- aqueous-phase Zn–O bond scission by H3PO4 in the Zn(OH)(H2O)2–OSn(OH)3 cluster model of In-, Ga-, Zn- or Sn-based oxides (IGZO, ITO, etc.), extra explicit waters: 3, etchant: 1 M, path: new group binds to the metal first: ωB97M-V/SMD//B3LYP-D4 (remark: this method missed its lab check; includes the metal's uptake of water; the metal may hold too few waters; forms with a further bridge, which can be much lower, were left out) relative Gibbs energy of the pre-reactive complex (25 °C, separated reactants as zero) -132.5 kJ mol⁻¹, relative Gibbs energy ΔG of the intermediate (bond uncleaved, incoming non-water group bound to the metal, 25 °C, separated reactants as zero) -140.5 kJ mol⁻¹, G(TS2) − G(separated reactants) for the Zn–O bond-breaking step at 25 °C -124.0 kJ mol⁻¹, relative free energy of the product complex (PC) at 25 °C, with the sum of the isolated reactants set to zero -127.5 kJ mol⁻¹
- Si–Ge bond cleavage in SiH2(GeH3)-GeH3 (a cluster model of SiGe) by HF in aqueous solution, etchant 1 mol dm⁻³, 1 additional explicit solvent water, associative mechanism: LC-ωPBE-D3(BJ)/SMD//B3LYP-D4 (remark: this method missed its lab check) relative Gibbs energy of the pre-reactive complex (25 °C, separated reactants as zero) 27.8 kJ mol⁻¹, Gibbs free energy of the intermediate (adduct) relative to the separated reactants at 25 °C 146.7 kJ mol⁻¹, ΔG‡ of the second TS (Si–Ge scission with H transfer, 25 °C) measured from the separated reactants 153.2 kJ mol⁻¹
- aqueous cleavage of the Ge-O bond of Ge(GeH3)3-OH (a cluster model of germanium) by acid hydrolysis with H3O⁺, extra explicit waters: 3, etchant: 1 M, mechanism: associative: r2SCAN-D4/SMD//B3LYP-D4 (remark: this method missed its lab check) relative Gibbs energy of the pre-reactive complex (25 °C, separated reactants as zero) 16.3 kJ mol⁻¹, G(TS1) − G(separated reactants) for Ge–O bond formation with H transfer at 25 °C 28.7 kJ mol⁻¹, Gibbs free energy of the intermediate (adduct) relative to the separated reactants at 25 °C 22.0 kJ mol⁻¹, relative free energy of the product complex (PC) at 25 °C, with the sum of the isolated reactants set to zero 14.3 kJ mol⁻¹
- scission of the silicon–oxygen bond of Si(OH)3-OC(O)CH3, a cluster model of deposited SiO2, by HF in water, extra explicit waters: 3, etchant: 1 M, mechanism: associative: ωB97M-V/C-PCM//B3LYP-D4 (remark: this method missed its lab check) relative Gibbs energy of the pre-reactive complex (25 °C, separated reactants as zero) 19.4 kJ mol⁻¹, relative Gibbs free energy of TS1 (Si-F bond forming and 2 H transfers, 25 °C, separated reactants set to zero) 47.6 kJ mol⁻¹, Gibbs free energy of the first intermediate (adduct) relative to the separated reactants at 25 °C 8.6 kJ mol⁻¹, ΔG(separated reactants → TS2) at 25 °C (H transfer) 10.9 kJ mol⁻¹, G(INT2, adduct) − G(separated reactants) at 25 °C 10.1 kJ mol⁻¹, relative free energy of the product complex (PC) at 25 °C, with the sum of the isolated reactants set to zero -25.7 kJ mol⁻¹
- the aqueous cleavage of the Si-O bond of Si(OH)3-OSi(OH)3 (a cluster model of SiO2) by HF, no further explicit waters, etchant at 1 mol/L, associative path: r2SCAN-D4/SMD//B3LYP-D4 (remark: this method missed its lab check) relative Gibbs energy of the pre-reactive complex (25 °C, separated reactants as zero) -2.6 kJ mol⁻¹, G(TS1) − G(separated reactants) for Si–F bond formation with H transfer at 25 °C 84.7 kJ mol⁻¹, Gibbs free energy of the intermediate (adduct) relative to the separated reactants at 25 °C 0.0 kJ mol⁻¹, ΔG‡ of the second TS (Si–O scission with H transfer, 25 °C) measured from the separated reactants 85.1 kJ mol⁻¹, relative free energy of the product complex (PC) at 25 °C, with the sum of the isolated reactants set to zero -14.3 kJ mol⁻¹
- aqueous-phase oxidation by H2O2 of the Si-H bond in silicon modeled as a Si(SiH3)3-H cluster, reactants plus 2 explicit H2O, etchant conc. 1 M, multistep oxidative route: DLPNO-CCSD(T)/CBS//B3LYP-D4 plus ωB97M-V/SMD solvation (remark: this method missed its lab check) relative Gibbs energy of the pre-reactive complex (25 °C, separated reactants as zero) 28.7 kJ mol⁻¹, ΔG‡(TS1) vs. separated reactants (Si–O formation, 25 °C) 135.8 kJ mol⁻¹, Gibbs free energy of the intermediate (adduct) relative to the separated reactants at 25 °C 128.7 kJ mol⁻¹, G_rel of TS2 (H–O formation, Si–H and O–O scission, 25 °C, zero at isolated reactants) 144.5 kJ mol⁻¹, relative free energy of the product complex (PC) at 25 °C, with the sum of the isolated reactants set to zero -388.6 kJ mol⁻¹
- hydrolytic Ge–N bond scission by H2O in aqueous solution (oxidised germanium nitride surface modelled as a GeF3-NH2 cluster), +3 explicit H2O, pure H2O, associative: r2SCAN-D4/SMD//B3LYP-D4 (remark: this method missed its lab check) relative Gibbs energy of the pre-reactive complex (25 °C, separated reactants as zero) 24.2 kJ mol⁻¹, Gibbs free energy of the first intermediate (adduct) relative to the separated reactants at 25 °C -27.2 kJ mol⁻¹, ΔG(separated reactants → TS2) at 25 °C (H transfer) -31.0 kJ mol⁻¹, G(INT2, adduct) − G(separated reactants) at 25 °C -38.4 kJ mol⁻¹, G_rel of the 3rd TS (2 H transfers, T = 25 °C, separated reactants as reference) -36.1 kJ mol⁻¹, Int3 adduct free energy vs. free reactants (25 °C) -62.4 kJ mol⁻¹
- Si–Si hydrolysis of SiH(OH)2-SiH3 (silicon cluster model, aqueous, NH3-assisted), extra explicit waters: 3, etchant: 1 M, mechanism: associative: ωB97M-V/SMD//B3LYP-D4 (remark: this method missed its lab check) relative Gibbs energy of the pre-reactive complex (25 °C, separated reactants as zero) 15.9 kJ mol⁻¹, Gibbs free energy of the first intermediate (adduct) relative to the separated reactants at 25 °C 54.1 kJ mol⁻¹, G(INT2, adduct) − G(separated reactants) at 25 °C 44.2 kJ mol⁻¹, ΔG(TS3) vs. separated reactants, Si–Si bond breaking, T = 25 °C 48.3 kJ mol⁻¹, Gibbs free energy of intermediate 3 (bond cleaved, new group on the central atom) relative to the separated reactants at 25 °C 13.5 kJ mol⁻¹, Gibbs free energy change at 25 °C from the separated reactants to transition state 4 (H-transfer step) 18.6 kJ mol⁻¹